| Compound | System | Method | Remark | Energy required to desorb the volatile reaction product [eV] |
|---|---|---|---|---|
| low-cristobalite SiO2(101) carrying 4.9 single silanol (≡Si–OH) sites per nm² | etch step (*O)3TiF + HF(g) + H2O(g) → (*O)2TiF2···*OH + H2O(g) (HF adding across the Ti-O back bond, with H2O as the proton's relay; Ti in place of the reacting Si atom), A_cell = 1.63 nm² | HSE06-D3(BJ)//r2SCAN+rVV10 with a ωB97M-V cluster correction | not checked against measurements; a better way to the gas may need less | 0.75 |